DFT results

- Hf₄MgN₂O in #187: r²SCAN density 11.31 g/cm³, mean distance to the nearest neighbour 2.344 Å, lattice constant a 3.194 Å, lattice constant c 13.00 Å, mean distance from the O site to its 6 nearest neighbours 2.375 Å
- GdNi₄Ga₂Al in #166: HSE06 volume 14 Å³ per atom
- NaC₉H₇O₇ in #2, -1% strain applied along the [001] axis: r2SCAN+D3(BJ) (remark: without LO-TO splitting) highest zone-center phonon frequency 3590 cm⁻¹
- niggliite (PtSn): HSE06 formation energy -0.7 eV per atom [observed: formation enthalpy -117 kJ/mol, or -0.607 eV/atom (NiAs type, 298 K)]
- YCo₂Al₂ in #139: MACE-MPA-0 (machine-learned potential) (remark: without LO-TO splitting) highest zone-center phonon frequency 316 cm⁻¹
- ZnAlSbS in #160: HSE06 calculated band gap 0.7 eV
- fergusonite lutetium niobate, +3% biaxial strain parallel to (001): MACE-MPA-0 (machine-learned potential) volume 12 Å³ per atom
- Mn₃Ge in #139: PET-OMat-S (machine-learned potential) volume 12 Å³ per atom
- Fe₅Co₂Ni in #160, +3.6% biaxial strain parallel to (0001): GGA-PBEsol net magnetic moment 2.2 μB per atom
- IrCo₂GeSi₂ in #38: r²SCAN density of states within about 0.2 eV of the Fermi level 0.274 states/eV per atom, spin polarisation near the Fermi level 46.27 %, largest spin moment on one atom 1.242 μB
- Lu₂In₂SeS₅ in #8: PET-OMat-S+D3(BJ) (machine-learned potential) volume 25 Å³ per atom
- SrCuO₆I in #163: LDA (remark: doubtful: it includes the strain energy of another functional's geometry) formation energy -1.2 eV per atom